{"formula": "reaction Al(CH3CH(CH2)CH3)3Cl* + Cu* → Al(CH3CH(CH2)CH3)2Cl* + Cu(CH3CH(CH2)CH3)* on Al/Cu-terminated θ-CuAl2(101)", "xc": "harmonic transition-state theory on optB88-vdW//rev-vdW-DF2", "remark": "the same calculation in rev-vdW-DF2 missed its lab check on barriers; a bond is so stretched that an adsorbate may be little more than its pieces; only an estimate, as no saddle converged", "log10 kb (s⁻¹ per site, unit coverages) at 300 °C": 3.4}
{"formula": "w-aluminum nitride", "case": "Pd(Al), net spin moment: 2 μB for charge +1, 3 μB for charge 0", "xc": "HISS", "remark": "such values missed their lab check", "relaxation energy in charge state +1, from the equilibrium geometry of charge state 0 [eV]": 0.67, "dimensionless Huang–Rhys coupling constant S for the defect relaxing in charge state +1 from its charge 0 geometry": 15, "effective phonon energy ħΩ in charge state +1, along the +1/0 configuration coordinate [meV]": 37, "relaxation energy in charge state 0, from the equilibrium geometry of charge state +1 [eV]": 0.75, "dimensionless Huang–Rhys coupling constant S for the defect relaxing in charge state 0 from its charge +1 geometry": 16, "effective phonon energy ħΩ in charge state 0, along the +1/0 configuration coordinate [meV]": 39}
{"formula": "amorphous gallium-zinc oxide (2:1 Ga:Zn)", "case": "Zn atom (bonded to 4 O; 3.38 Å from the defect) at an O vacancy with two H 3.4 and 5.8 Å away (charge +2; as one H on metal and a hydroxyl; the missing O was bonded to 2 Ga and 1 Zn; the metals nearest to the vacant site are Ga at 1.7 Å, Ga at 2.0 Å, Zn at 2.2 Å, Ga at 3.3 Å and Zn at 3.4 Å)", "xc": "r²SCAN", "remark": "such values missed their lab check; a learned potential made the glass; includes a lasting rearrangement of the glass", "C_Q(⁶⁷Zn) [MHz]": 14.7, "quadrupole asymmetry parameter η": 0.10}
{"formula": "amorphous In-Ga-Zn oxide (In:Ga:Zn = 1:2:1)", "case": "Zn atom (bonded to 5 O; to 4 O without the defect; 3.97 Å from the defect) at an O vacancy (charge 0; the missing O was bonded to 1 In, 1 Ga and 1 Zn; nearest metals Ga at 1.6 Å, Zn at 1.8 Å, In at 2.5 Å, Zn at 3.2 Å and Ga at 3.3 Å)", "xc": "r²SCAN", "remark": "not checked against measurements; a learned potential made the glass; with the core hole its sign may differ", "Zn 1s BE shift (initial state only) vs. mean Zn BE of the defect-free film [eV]": -0.20, "initial-state Zn 1s core-level binding energy shift relative to the same atom in the defect-free structure [eV]": 0.01}
{"formula": "(0001)-oriented wurtzite Al0.67Sc0.33N between shorted (111)-oriented platinum electrodes", "case": "8 cation planes thick, ordered alloy with zigzag chains of the rarer cation, fcc Pt strained to fit the film, abrupt single-domain model, with Ru in place of the metal of the electrode's first plane at its top interface, polarized toward the top interface, planes counted from the interface that the polarization points away from", "xc": "r²SCAN+rVV10", "remark": "not checked against measurements", "mean net Bader charge on the cations of cation layer 1 [e]": 2.23, "mean net Bader charge on the cations of cation layer 2 [e]": 2.23, "mean net Bader charge on the cations of cation layer 3 [e]": 2.23, "mean net Bader charge on the cations of cation layer 4 [e]": 2.23, "mean net Bader charge on the cations of cation layer 5 [e]": 2.23, "mean net Bader charge on the cations of cation layer 6 [e]": 2.23}
{"formula": "the second intermediate in the aqueous cleavage of the Ta-N bond of TaO(OH)2-NHTaO(OH)2 (a cluster model of the oxidised surface of a nitride of Ta) by H3PO4", "case": "3 further explicit waters, etchant at 1 mol/L, a path on which the metal first binds the new group; at this point: with the bond whole and a new group other than water on the metal", "xc": "B3LYP-D4/C-PCM", "d(Ta–N) for the bond to the leaving group [angstrom]": 2.266}
{"formula": "OH-terminated m-HfO2(001) (7.6 bridging OH nm⁻²)", "case": "O atom (bonded to H and C; accepting an H bond from O, donating an H bond to O) of intact adsorbed hexafluoroacetylacetone (enol), coverage = 0.95/nm2", "xc": "r²SCAN on r²SCAN+rVV10 geometries", "remark": "at best metastable, as a reacted form is lower", "ground-state QTAIM charge of O [e]": -1.22, "final-state partial charge on O from Bader analysis, including the charge of the core hole [e]": -0.77, "adsorbate's uptake of Bader electrons in response to core ionisation (overstates the charge transfer)": 0.22}
{"formula": "the reaction Ti(NH2)Cp2* → TiCp2* + NH2* on N/Ti-terminated TiN(100)", "xc": "r²SCAN+rVV10//rev-vdW-DF2", "remark": "the same calculation in rev-vdW-DF2 missed its lab check", "forward barrier Ea,fwd, referenced to the adsorbed reactant [eV]": 1.64}